Formula	System	Functional	Remark	Result
Si0.5Ge0.5(100)-(2×1), with one H on each dimer atom	reaction Ge-H* + MoOCl4 → Ge-MoOCl3* + HCl, 1.22 nm² cell, gas at 10 Pa	transition-state theory on rev-vdW-DF2//r²SCAN+rVV10	this method missed its lab check on sticking probabilities; one random arrangement of the alloy; with estimated vibrations	log10 of the reverse rate constant in s⁻¹ (250 °C) 6.6; log10 of the reaction probability per collision (250 °C) -4.3
bare Cu(100)	reaction Hf(NMe2)4 → C8H23HfN4* + H* (by C-H scission; Hf(NMe2)4 = tetrakis(dimethylamido)hafnium) at a full inhibitor layer of aniline (bound by aniline → C6H6N* + ½ H2; 3.9 per nm²), less one molecule per cell,, 1.01 nm² cell, gas at 10 Pa	transition-state theory on r²SCAN+rVV10	not checked against measurements; a product has no bond to the surface, and might desorb; from a constrained structure, not a true saddle; the inhibitors move aside, over an unknown barrier; with estimated vibrations	log10 of the reverse rate constant in s⁻¹ (250 °C) 11.5
clean (111) surface of platinum	reaction Ru(chd)(CO)3 → Ru(chd)(CO)2* + CO* (Ru(chd)(CO)3 = tricarbonyl(1,3-cyclohexadiene)ruthenium), 10 Pa gas pressure, 1.07 nm² cell	transition-state theory on optB88-vdW//r²SCAN+rVV10	r2SCAN+rVV10 missed its lab check on sticking probabilities; a higher saddle may lie on the way; an unconfirmed saddle; from a constrained structure, not a true saddle; its electronic state is in doubt	log10 of the reverse rate constant in s⁻¹ (250 °C) 1.3
bare TiN(100) surface	reaction [C3H3N2]* + Ru(tmm)(CO)3 → [C3H3N2]Ru(tmm)(CO)2* + CO (Ru(tmm)(CO)3 = tricarbonyl(trimethylenemethane)ruthenium) at a full inhibitor layer of imidazole (bound by imidazole → C3H3N2* + ½ H2; 3.9 per nm²), 10 Pa gas pressure, 1.78 nm² cell	transition-state theory on optB88-vdW//r²SCAN+rVV10	not checked against measurements; a higher saddle may lie on the way; from a constrained structure, not a true saddle; its electronic state is in doubt; other bonds change too; the top may be a constrained point on the way into the layer; with estimated vibrations	log10 of the reverse rate constant in s⁻¹ (250 °C) 5.0; log10 of the reaction probability per collision (250 °C) -13.4
bare cubic TaN(100), distorted	reaction HfCp(NMe2)3 → Hf(C5H5)(NMe2)2* + NMe2* (HfCp(NMe2)3 = (cyclopentadienyl)tris(dimethylamido)hafnium), 1.54 nm² cell, gas at 10 Pa	transition-state theory on rev-vdW-DF2//r²SCAN+rVV10	this method missed its lab check on sticking probabilities; a structure isn't fully relaxed; its electronic state is in doubt; the ideal slab's distortion is peculiar to this cell	log10 of the reverse rate constant in s⁻¹ (250 °C) 2.4; log10 of the reaction probability per collision (250 °C) 0.0
amorphous Al2O3 with 7.2 OH per nm²	reaction O-H* + MoO2(acac)2 → O-MoO2(acac)* + Hacac (MoO2(acac)2 = bis(acetylacetonato)dioxomolybdenum) at a full inhibitor layer of (dimethylamino)trimethylsilane (bound by SiMe3(NMe2) + H* → SiC3H9* + C2H7N; 2.7 per nm²), less one molecule per cell,, 1.11 nm² cell, gas at 10 Pa	transition-state theory on r²SCAN+rVV10	not checked against measurements; one patch of a glass that a learned potential made; the slab has a lower form; with estimated vibrations	log10 of the reverse rate constant in s⁻¹ (250 °C) 2.6; Arrhenius activation energy of desorption of the gaseous product (250 °C) 0.66 eV; log10 of the prefactor of desorption of the gaseous product in s⁻¹ (250 °C) 17.9; log10 of the rate constant of desorption of the gaseous product in s⁻¹ (250 °C) 11.6; log10 of the reaction probability per collision (250 °C) -2.6
α-cristobalite SiO2(101) with 4.9 NH2 per nm²	reaction N-H* + MoOCl4 → N-MoOCl3* + HCl, 1.63 nm² cell, gas at 10 Pa	transition-state theory on r²SCAN+rVV10	this method missed its lab check on sticking probabilities; the adsorbed by-product has given its proton to another atom; the slab has a lower form; the surface is metastable, as it has a lower form	log10 of the reverse rate constant in s⁻¹ (250 °C) 4.4
a-HfO₂ slab with 6.7 surface OH per nm²	reaction [C5H7O2]* + HfCpCl3 → Cl* + [C5H7O2]Hf(C5H5)Cl2* (HfCpCl3 = trichloro(cyclopentadienyl)hafnium) at a full inhibitor layer of acetylacetone (enol) (bound by Hacac + OH* → C5H7O2* + H2O; 3.3 per nm²), 10 Pa gas pressure, 1.19 nm² cell	transition-state theory on optB88-vdW//r²SCAN+rVV10	not checked against measurements; from a constrained structure, not a true saddle; in the adsorbed product the ligand only bridges to the surface; one patch of a glass that a learned potential made; the true top may be higher; with estimated vibrations	log10 of the reverse rate constant in s⁻¹ (250 °C) 2.9